WTaO5 [P-1] was studied in r2SCAN, where its atomic volume equals 11.9 Å³/atom.
Sn6Mn6Ca [P6/mmm] was studied in r2SCAN, where its bulk modulus K equals 60 GPa.
Within OFR2, Heusler Fe2MnAl [Fm-3m] is found to have an E_form of -0.19 eV atom⁻¹.
NbFeGe [P-62m] was studied in r2SCAN, where its modulus of rigidity (G) equals 86 GPa and its tensile modulus equals 221 GPa.
Sc4V2O9 [P-3c1] was studied in r2SCANh (remark: the magnetic order is undecided), where its maximum local magnetic moment equals 1.51 Bohr magnetons, its μ0M equals 0.28 T and its energy change from FM to the most stable non-FM ordering equals 5 meV per magnetic atom.
rhombohedral Fe7Th2 was studied in r2SCAN, where its modulus of rigidity (G) equals 53 GPa and its tensile modulus equals 138 GPa.
rhombohedral AlBiO3 was studied in the Wannier-Mott model (on r2SCAN's masses and permittivity) (remark: by the Wannier-Mott model), where its calculated exciton binding energy included in the optical gap equals 0.18 eV.
CuC6N2H16Br4 [P-1] was studied in r2SCAN+rVV10, where its theoretical density equals 2.51 g/cm3, its energy relative to the most stable decomposition products equals 77 meV per atom and its E_coh equals 3.86 eV atom⁻¹.
Within r2SCAN+U, GaFeBi2O6(011) surface [Pc] is found to have a specific surface energy of 0.74 J m-2.
Within r2SCAN+rVV10, TiAg3Te4 [P-43m] is found to have a calculated electronic band gap of 0.00 eV.
AlInSeS2 [Cmc21] was studied in HSE06+D3, where its calculated electronic band gap equals 2.65 eV.
Within r2SCAN, ruthenium tetraboride(110) surface [Pmmn] is found to have a WF of 5.36 eV.
Within r2SCAN, LiCr2P3O12(010) surface [Cc] is found to have a specific surface energy of 1.07 J m-2.
α-Al4SiC4 was studied in r2SCAN, where its magnetic moment equals 0.00 μB per atom.
Co2Mg3Dy4 [P2/m] was studied in r2SCAN, where its bulk modulus K equals 48 GPa.
Within HSE06, Hf2BiNaO6 [Pmn21] is found to have an E_form of -2.69 eV atom⁻¹.
Mg2TeO5 [Cmcm] was studied in r2SCAN, where its atomic volume equals 12.2 Å³/atom.
Co2YB6 [Immm] was studied in r2SCAN, where its atomic volume equals 8.8 Å³/atom.
Ac2Ca5(001) surface [I4/mmm] was studied in r2SCAN, where its specific surface energy equals 0.48 J m-2.
Al4FeMn(110) surface [P4/mmm] was studied in r2SCAN, where its WF equals 4.35 eV.
InBiS [C2/m] was studied in HSE06, where its calculated electronic band gap equals 0.78 eV.
Within r2SCAN, Ir3Fe2(105) surface [I4/mmm] is found to have a specific surface energy of 2.33 J m-2.
GaSrGe [P63/mmc] was studied in r2SCAN, where its E_form equals -0.64 eV atom⁻¹.
Within r2SCAN, CrFeO3(11-20) surface [R3c] is found to have a specific surface energy of 1.74 J m-2.
Within derived from the RPA on the volume (on r2SCAN's orbitals), Pt5Th3 [P-62m] is found to have a volumetric thorium density ρ_Th (RPA) of 6.60 g/cm3.
B6O [R-3m] was studied in diffusion Monte Carlo on cohesion (with LDA's fixed nodes, against r2SCAN), where its diffusion Monte Carlo correction to the cohesive energy equals -0.15 eV atom⁻¹.
Au3Rb3Sb2 [R-3m] was studied in r2SCAN+rVV10, where its E_form equals -0.51 eV atom⁻¹.
Within r2SCAN, BaAs2 [Pc] is found to have a theoretical density of 5.27 g/cm3, an energy relative to the most stable decomposition products of -1 meV per atom and an E_coh of 3.57 eV atom⁻¹.
IrInO4 [P2/c] was studied in r2SCAN, where its E_form equals -1.17 eV atom⁻¹.
Within r2SCAN, quasi-harmonic to first order, MgBaSi [P4/nmm] is found to have a mean linear thermal expansion coefficient at room temperature from r2SCAN of 15.4 ppm/°C, a r²SCAN mean coefficient of linear thermal expansion (CLTE) between 300 and 1000 K of 16.0 ppm/°C, a r2SCAN-calculated mean Grüneisen constant at room temperature of 1.19, a (∂P/∂T)_V at room temperature (r2SCAN) of 1.62 MPa/K, a coefficient of thermal expansion αa in the a direction at room temperature calculated with r2SCAN of 16.4 ppm/°C and an αb (300 K, r2SCAN) of 16.4 ppm/°C.
Within r2SCAN, Ti3GeN(150) surface [Cmcm] is found to have a specific surface energy of 2.10 J m-2.
Within r2SCAN+rVV10, AuSr2Sb [Fm-3m] is found to have an atomic volume of 30.1 Å³/atom.